DFT results

| Compound | Theory | Result |
|---|---|---|
| S hopping along Si³⁺-O-Si³⁺ at a Si(110)/SiO2 interface, model C (across 24: Si-O-Si 141°) at -0.1% strain | PET-MAD (a learned potential) | energy change in the hop 0.431 eV; migration barrier 0.517 eV |
| O<sub>2</sub> on the (0001) face of zirconium with 3/8 of a monolayer of O adatoms at sites away from the pair | BEEF-vdW (Quantum ESPRESSO) | O2 dissociation barrier 0.00 eV; O2 dissociative adsorption energy -11.0 eV |
| +10%-strained Ag(1 ML)/Au(111) surface with adsorbed oxygen | PET-MAD (a learned potential) | O adsorption energy at 1/4 ML -1.85 eV; O adsorption energy from 1/4 to 1/2 ML -0.866 eV; O adsorption energy from 1/2 to 1 ML 0.189 eV; upright O vibration at 1/4 ML 307 cm⁻¹ |
| a Σ5(210) grain boundary in Cu with S for its roomy atom | PET-MAD (a learned potential) | segregation energy per defect -1.01 eV; boundary energy -0.166 J/m²; excess volume 1.27 Å |
| Σ11(113) GB in Ir with substitutional S at the compressed site (3× supercell) | LDA (Quantum ESPRESSO, on a learned potential's structure) | segregation energy per defect -0.138 eV |
| O* on strained Pd(111) (ε = -4%) | the mean of r2SCAN and BEEF-vdW | O adsorption energy at 1/4 ML -1.09 eV; change in work function at 1/4 ML 0.56 eV; energy of swapping the top two layers under oxygen 0.00 eV/atom |
| O* on strained V(110) (ε = +1%) | the mean of r2SCAN and BEEF-vdW | O adsorption energy at 1/4 ML -5.18 eV; O adsorption energy from 1/4 to 1/2 ML -4.60 eV; O adsorption energy from 1/2 to 1 ML -3.70 eV; change in work function at 1/4 ML -0.14 eV; upright O vibration at 1/4 ML 500 cm⁻¹; energy of swapping the top two layers under oxygen 0.00 eV/atom |
| jump of platinum along Si(IV)–O–Si(IV) unit 16 with a bond angle of 126° in the amorphous SiO<sub>2</sub> network (model F) | HSE | formation energy relative to the atom in crystalline Si 3.95 eV; energy change in the hop -0.752 eV; migration barrier 0.237 eV |
| Si hopping along Si⁰-C(for Si¹⁺)-O at a Si(110)/SiO2 interface, model D (entry 50: Si-Si 2.33 Å, Si-O-Si 149°) | PET-MAD (a learned potential) | formation energy relative to the atom in crystalline Si 3.48 eV; energy change in the hop -5.45 eV |
| Σ9(114) grain boundary in Mo with O in hole 3 and O for its roomy atom and O for its tight atom | PET-MAD (a learned potential) | segregation energy per defect -2.49 eV; excess volume 1.03 Å |
| oxygen adlayer on a Pd(111) slab at -3% strain with the second metal layer replaced by Ir | PET-MAD (a learned potential) | O adsorption energy at 1/4 ML -2.21 eV; O adsorption energy from 1/4 to 1/2 ML -1.34 eV; O adsorption energy from 1/2 to 1 ML 0.173 eV; upright O vibration at 1/4 ML 497 cm⁻¹ |
| -2.5%-strained Mo(1 ML)/Pt(111) surface with adsorbed oxygen | r2SCAN (VASP) | O adsorption energy at 1/4 ML -4.15 eV; O adsorption energy from 1/4 to 1/2 ML -4.15 eV |
| S-doped Mo Σ5(310) grain boundary (interstitial site 1, 2× cell) | PET-MAD (a learned potential) | segregation energy per defect -2.66 eV; excess volume 0.505 Å |
| Na diffusion via the O–Pb–O path in a-SiO<sub>2</sub> with Pb on the Si⁴⁺ site (model D, around site 17, ∠Si–O–Si = 116° and 177°) | HSE | formation energy relative to the atom in crystalline Si -5.21 eV; energy change in the hop 0.281 eV |
| Σ = 19 (331) cobalt grain boundary with a substitutional boron solute on the expanded site | r2SCAN (our DFT code) | specific resistance 0.78 fΩ m² |
| boron replacing silicon at site 2, surrounded by 2 Ti, 3 Ge and 1 Si, in an amorphous Ti<sub>0.33</sub>(Si,Ge)0.67 film contacting Si<sub>0.5</sub>Ge<sub>0.5</sub> (sample 3) | PET-MAD (a learned potential, unrelaxed) | segregation energy from the bulk -0.304 eV |
| Ge-site Sb impurity in the amorphous overlayer of the Ti<sub>0.50</sub>(Si,Ge)0.50/Si<sub>0.5</sub>Ge<sub>0.5</sub> contact (wide sample #9, site #5, neighbors Ti ×2, Ge ×2, Si ×2) | r²SCAN | volume added by the dopant 5.48 Å³; energy left once the dopant is taken out 0.0012 eV; volume change left once the dopant is taken out, in size 0.064 Å³ |
| O* on strained Pt(111) (ε = +2%) | PET-MAD (a learned potential) | O adsorption energy at 1/4 ML -2.26 eV; O adsorption energy from 1/4 to 1/2 ML -1.66 eV; O adsorption energy from 1/2 to 1 ML -0.634 eV; upright O vibration at 1/4 ML 433 cm⁻¹ |
| indium dopant replacing silicon at site 4 of atomic plane 4 (coordinated by 4 Si) at the interface between silicon and amorphous Ni<sub>0.50</sub>Si<sub>0.50</sub>, sample 3 | r2SCAN (VASP, relaxed, spin orbit: False) | segregation energy from the bulk -0.127 eV; shift of the electron barrier 0.335 eV; volume added by the dopant 4.88 Å³ |
| reaction in which B(OH) inserts into the bond between H<sub>3</sub>Si and GeH<sub>3</sub> | OrbMol (a learned potential, on PBE0 structures) | insertion barrier 64.26 kJ/mol; reaction energy -164.84 kJ/mol; singlet-triplet gap of the attacker 276.15 kJ/mol |
| As in a void of the film (site 3, with 2 Ti and 6 Si as neighbours) at a contact of amorphous Ti0.50Si0.50 on Si, sample 6 | r2SCAN (VASP, unrelaxed) | segregation energy from the bulk 3.19 eV; shift of the electron barrier -0.0391 eV |
| Σ = 19 (116) copper grain boundary with C inserted into cavity 1 and a second C substituted for the host atom at the expanded site | r2SCAN (CP2K, on a learned potential's structure) | specific resistance 0.3863 fΩ m² |
| O<sub>ads</sub> on Pt(111) covered with one monolayer of Ru and then dosed with 10 L of O<sub>2</sub> at 450 K | kinetic Monte Carlo on PET-MAD (a learned potential) | oxygen coverage 0.73 ML |
| Σ5 (100) twist grain boundary in Mo (structure 2) | r²SCAN | boundary energy 2.58 J/m²; excess volume 0.325 Å |